Calculated properties

We ran HSE06 on CuHg2InS4 (I-42m) and found that its calculated least direct gap is 0.76 eV, its calculated band gap with spin-orbit coupling is 0.74 eV, its density is 6.21 g/cm³ and its energy above competing phases is 5 meV/atom.
We ran Meep, on r2SCAN on Ni3MnO7 (P-1) (gap: HSE06, wavelength: 365, period: 100, width: 30, height: 150) and found that its wire-grid extinction ratio at 365 nm is 23.3 dB and its wire-grid transmittance at 365 nm is 66 %.